formula & symmetry & method & 4p-projected electron count per Ge site in the occupied bands & mean energy of the filled germanium 4p states measured from the Fermi level [eV] & 4s-projected electron count per As site in the occupied bands & mean energy of the filled arsenic 4s states measured from the Fermi level [eV] & 4p-projected electron count per As site in the occupied bands & mean energy of the filled arsenic 4p states measured from the Fermi level [eV] \\
\hline
Hf3Ru3GeAs2 & P-62m & r²SCAN & 2.9 & -4.39 & 1.4 & -12.99 & 3.6 & -5.20 \\